crystal; space group; system; theory; remark; result
hexagonal ScAgGe; #187; -; DFT (PBEsol); without LO-TO splitting; highest optical phonon frequency at Γ 249 cm^-1
As2S2Se; -; Pb_As defect (site 2 of 2) in a sheet, 1 of 8 replaced; r2SCAN meta-GGA; doubtful; work function φ 5.98 eV
AlSb; Cm; (010) surface, 8.0 Å film; DFT (PBEsol); doubtful; electronic density of states near the Fermi level (within about 0.2 eV) 0.179 states/eV per atom
tetragonal V4Al3; #139; (100)-oriented surface, film 4.7 angstroms in thickness; HISS; -; work function φ 3.37 eV
tetragonal BaAuAgGe2; #119; -; r²SCAN+SOC; -; mean atomic volume 22.7 Å^3/atom
tetragonal La2AgCu; #123; (110)-oriented surface, film 5.2 angstroms in thickness; HISS; -; calculated bandgap energy 0.00 eV
Ru2Ir3Co2; C2/m; -; r2SCAN meta-GGA; -; mean atomic volume 13.2 Å^3/atom
ScCo2BSi; I4mm; -; r2SCAN meta-GGA; -; mean atomic volume 11.6 Å^3/atom
Na2LiSc6Nb3N12; Fmm2; -; HSE06 hybrid DFT; -; mean atomic volume 11.3 Å^3/atom
hexagonal TaRu3; #194; -; r2SCAN meta-GGA; -; electronic density of states near the Fermi level (within about 0.4 eV) 1.116 states/eV per atom
MgRuIrSn; F-43m; -; PET-OMat-S (machine-learned potential); -; "isotropic aggregate VP 5.044 km s⁻¹; S-wave velocity of the polycrystalline material 2.796 km s⁻¹; Debye temperature derived from elastic moduli 368.5 K"
HgGeO3; R-3c; -; HSE06 hybrid DFT; -; mean atomic volume 10.6 Å^3/atom
triclinic TiAlNb2C4; #2; V_Ti[0] defect, 32-atom host supercell; r²SCAN+D3(BJ)-ATM; -; electronic density of states near the Fermi level (within about 0.4 eV) 0.249 states/eV per atom
trigonal Ti3Ta2NbRu6; #164; W_Ta defect, 1 of 8 replaced; r2SCAN meta-GGA; -; substitution energy E_sub 1.61 eV
monoclinic Sc6SiTe5; #12; (010)-oriented surface, film 6.1 angstroms in thickness; r2SCAN meta-GGA; -; electronic density of states near the Fermi level (within about 0.2 eV) 0.493 states/eV per atom
Ca2SnO4; Pbam; -; MACE-MPA-0 (machine-learned potential); -; ΔHf -2.64 eV atom⁻¹